Calculated properties

B4 Mn1 W1 (space group Immm) by PBEsol+SOC => magnetic moment 0.45 μ_B/atom
Al5 Ni4 Ta1 (space group P4/mmm) by SevenNet-0 (machine-learned potential) (remark: without LO-TO splitting) => maximum zone-center phonon frequency (no LO-TO splitting) 342 cm-1
C1 S2 (space group Cmce), at 3 gigapascals by rVV10 => softest optical mode frequency at q = 0 (negative if unstable) 66.02 cm-1
ordered W0.5Mo0.5Pd2 (space group P4/mmm) by SOGGA => mean atomic volume 14.5 Å³ per atom